{"compound": "Rh5Ge2As", "space_group": "Pbam", "method": "r2SCAN", "interband imaginary permittivity ε″ at 3 eV": 13, "interband imaginary permittivity ε″ at 5 eV": 11}
{"compound": "KAu3Si2", "space_group": "C2/m", "method": "r2SCAN", "Vzz(K) [×10²¹ V/m²]": -0.54, "electric field gradient asymmetry η at the potassium nucleus": 0.18, "magnitude of CQ(K) [MHz]": 0.793, "highest ν_NQR(K) [MHz]": 0.399, "Vzz(Si) [×10²¹ V/m²]": 3.69, "electric field gradient asymmetry η at the silicon nucleus": 0.47}
{"compound": "CaCo4Sn4Ge2", "space_group": "I-42m", "method": "r2SCAN", "ωp [eV]": 2.70, "rms electron group velocity at EF [×10⁵ m/s]": 3.40, "resistivity–mean free path product (ρλ) [×10⁻¹⁶ Ω m²]": 24.5, "minimum plasma frequency [eV]": 2.11, "largest principal plasma frequency [eV]": 2.96, "resistivity–mean free path product along the best axis [×10⁻¹⁶ Ω m²]": 20.9}
{"compound": "CdIn2I2Br2", "space_group": "C2/m", "method": "r2SCAN+rVV10 shifted to the HSE06 gap", "n(589 nm) nearly ⊥ ab": 2.56, "refractive index nb at 589 nm": 2.65, "n(589 nm) at 5° from the a axis": 2.72}
{"compound": "Y2Co2Zn", "space_group": "P4/mbm", "method": "r2SCAN", "Vzz(Y) [×10²¹ V/m²]": 5.26, "electric field gradient asymmetry η at the yttrium nucleus": 0.12, "Vzz(Co) [×10²¹ V/m²]": 1.77, "electric field gradient asymmetry η at the cobalt nucleus": 0.49, "magnitude of CQ(Co) [MHz]": 18.0, "highest ν_NQR(Co) [MHz]": 3.76}
{"compound": "CaHPO4·2H2O", "space_group": "Cc", "method": "r2SCAN+rVV10", "in-plane conduction-band effective mass [m_e]": 0.51, "electron effective mass mn* (density of states) [m_e]": 0.50, "Nc at 300 K [cm⁻³]": 9e+18, "energy distance from the lowest conduction band to the next [eV]": 1.78, "effective hole mass [m_e]": 12, "in-plane hole effective mass m*h,∥ [m_e]": 8.0}
{"compound": "Ag3SnTe3", "space_group": "R-3", "method": "r2SCAN+rVV10", "density of states at the Fermi level with spin-orbit coupling [per eV per atom]": 0.27}
{"compound": "Co3Al3Si", "space_group": "R-3m", "method": "r2SCAN", "interband imaginary permittivity ε″ at 0.5 eV": 32, "interband imaginary permittivity ε″ at 0.75 eV": 23, "interband imaginary permittivity ε″ at 1 eV": 14, "interband imaginary permittivity ε″ at 1.25 eV": 15, "interband imaginary permittivity ε″ at 1.5 eV": 14, "interband imaginary permittivity ε″ at 2 eV": 11}
{"compound": "CoInCrS3", "space_group": "P21/m", "method": "r2SCAN", "atomic volume [A^3/atom]": 19.8}
{"compound": "ordered Mg3In0.8Ga0.2", "space_group": "P4/mmm", "method": "r2SCAN", "C_abs/V of a small sphere in water (400–700 nm) [μm²/μm³]": 7.5, "C_abs/V of a small sphere in water (700–1350 nm) [μm²/μm³]": 1.8}
{"compound": "V6O11F", "space_group": "P1", "method": "r2SCAN+U", "atomic volume [A^3/atom]": 10.1}
{"compound": "CsIn2NpI6", "space_group": "R3", "method": "HSE06", "computed Eg^dir [eV]": 2.77}
{"compound": "La4NiRh", "space_group": "P21/m", "method": "r2SCAN", "4d orbital population per Rh atom (occupied states)": 8.3, "mean energy of the filled rhodium 4d states measured from the Fermi level [eV]": -2.65}
{"compound": "Sr2Pd4SnSb3", "space_group": "P-4m2", "method": "r2SCAN", "average Bader volume of Sr [Å^3]": 19.5, "average Bader volume of Pd [Å^3]": 22.7, "average Bader volume of Sn [Å^3]": 23.8, "average Bader volume of Sb [Å^3]": 26.4}
{"compound": "ZrAu2Zn3", "space_group": "P6/mmm", "method": "r2SCAN", "interband imaginary permittivity ε″ at 3 eV": 16, "interband imaginary permittivity ε″ at 5 eV": 8.3}
{"compound": "Zn5Ga2", "space_group": "I4/mmm", "method": "r2SCAN", "interband imaginary permittivity ε″ at 3 eV": 8.3, "interband imaginary permittivity ε″ at 5 eV": 1.3}